Rb3Cu2PdBr9 (space group P-3m1) / r²SCAN+rVV10 / formation energy per atom: -1.07 eV atom⁻¹